First-principles data

r2SCAN meta-GGA run on Ca2Ir4ZnP3 (P-4m2) finished: partial DOS of Ca 3d states at E_F per eV and Ca atom = 0.21, partial DOS of Ir 5d states at E_F per eV and Ir atom = 0.31, partial DOS of Zn 3d states at E_F per eV and Zn atom = 0.013, partial DOS of P 3p states at E_F per eV and P atom = 0.25